WC run on B2 RhGa [Pm-3m], (110) face, 4.2 Å thick film (remark: doubtful: it includes the strain energy of another functional's geometry) finished: specific surface energy = 1.75 J/m²
r2SCAN run on BaSiO3 [P212121], (001) face, 6.2 Å thick film finished: specific surface energy = 0.47 J/m²
PBEsol run on In3Al2AsSb4 [I-4m2], (100) face, 6.7 Å thick film finished: specific surface energy = 0.53 J/m²
LDA run on SrAuIn [Pnma], (010) face, 7.1 Å thick film (remark: doubtful: it includes the strain energy of another functional's geometry) finished: specific surface energy = 1.08 J/m²
rev-vdW-DF2 run on CaScPt2Al [I-4m2], (100) face, 12.5 Å thick film (remark: doubtful: it includes the strain energy of another functional's geometry) finished: specific surface energy = 1.31 J/m²
r2SCAN+SOC run on Heusler ScPd2Sn, (110) face, 6.9 Å thick film finished: specific surface energy = 1.20 J/m²
HSE06 run on La2AlSi [Amm2], (010) face, 11.2 Å thick film (remark: doubtful: it includes the strain energy of another functional's geometry) finished: specific surface energy = 1.18 J/m²
PBEsol run on AcZnAsO [P4/nmm], (100) surface, 6.2 Å film finished: specific surface energy = 0.95 J/m²
PET-OMat-S (machine-learned potential) run on SrCa2N2 [P-3m1], (11-20) surface, 11.8 Å film finished: specific surface energy = 0.86 J/m²
HSE06 run on LaTiSb2 [P4/nmm], (100) face, 12.7 Å thick film (remark: doubtful: it includes the strain energy of another functional's geometry) finished: specific surface energy = 1.08 J/m²
LDA run on MoCo2Al [P4/mmm], (110) face, 9.5 Å thick film (remark: doubtful: it includes the strain energy of another functional's geometry) finished: specific surface energy = 3.11 J/m²
mBEEF run on RuGeSi [P4/nmm], (001) face, 21.5 Å thick film (remark: doubtful: it includes the strain energy of another functional's geometry) finished: specific surface energy = 1.20 J/m²
PBEsol run on Sc2NbSi2 [P4/mbm], (100) face, 13.7 Å thick film finished: specific surface energy = 2.34 J/m²
r2SCAN run on La3FeGa3Ge2 [P-62m], (10-10) face, 18.5 Å thick film finished: specific surface energy = 0.84 J/m²
PBEsol run on Ag2HgI4 [I-42m], (101) surface, 22.6 Å film finished: specific surface energy = 0.11 J/m²
HSEsol run on La2AuZnSi2 [P-6m2], (11-20) face, 6.4 Å thick film (remark: doubtful: it includes the strain energy of another functional's geometry) finished: specific surface energy = 1.40 J/m²
PBEsol run on Sc2Ti2Ge2N [I4/mmm], (100) face, 6.0 Å thick film finished: specific surface energy = 1.82 J/m²
BEEF-vdW run on Ba2AuP [R3m], (11-20) surface, 6.8 Å film (remark: doubtful: it includes the strain energy of another functional's geometry) finished: specific surface energy = 0.58 J/m²
LDA run on Pt5PdCu6 [P2/m], (001) surface, 6.5 Å film (remark: doubtful: it includes the strain energy of another functional's geometry) finished: specific surface energy = 2.16 J/m²
SevenNet-0 (machine-learned potential) run on Pb4SSe2Te [P4/mmm], (110) surface, 9.2 Å film finished: specific surface energy = 0.15 J/m²
HSE06 run on Cd2STe [Pmc21], (010) face, 22.5 Å thick film finished: specific surface energy = 0.25 J/m²
r2SCAN run on Hf4C3N [P4/mmm], (110) surface, 11.4 Å film finished: specific surface energy = 1.75 J/m²
r2SCAN run on Ca5Se4Te [I4/m], (001) face, 9.0 Å thick film finished: specific surface energy = 0.41 J/m²
PBEsol run on La4YSe5 [I4/m], (001) face, 11.9 Å thick film finished: specific surface energy = 0.57 J/m²